Computed values

We ran DFT-PBEsol on K2NaLaF6 (P4/mbm) and found that its energy difference ΔE with respect to the I4/m ordered configuration is 35.52 meV per atom.
We ran DFT-HSE06 on tetragonal Sr2ScNbO6 (strontium scandium niobium oxide) (#124) and found that its energy difference ΔE with respect to the I4/m ordered configuration is 23.43 meV per atom.
We ran DFT-HSE06 on tetragonal Sr2CrTaO6 (strontium chromium tantalum oxide) (#127) (remark: not the ground state; doubtful: it includes the strain energy of another functional's geometry) and found that its energy difference ΔE with respect to the I4/m ordered configuration is 36.11 meV per atom.
When tetragonal ScPb2TaO6 (scandium lead tantalum oxide) (#127) is calculated with DFT-PBEsol, the energy difference ΔE with respect to the I4/m ordered configuration is 14.59 meV per atom.
We ran DFT-PBEsol on Sr2RuMnO6 (P4/mcc) (remark: doubtful) and found that its energy difference ΔE with respect to the I4/m ordered configuration is -15.89 meV per atom.
When Sr2TiPtO6 (P4/mbm) is calculated with optB88-vdW (remark: doubtful: it includes the strain energy of another functional's geometry), the energy difference ΔE with respect to the I4/m ordered configuration is 5.913 meV per atom.